DFT results

Compound, Space group, Functional, Remark, Energy difference ΔE with respect to the P212121 phase [meV per atom]
Ag2Se (silver(I) selenide), Pnma, HSE06 hybrid DFT, doubtful: it includes the strain energy of another functional's geometry, 11.53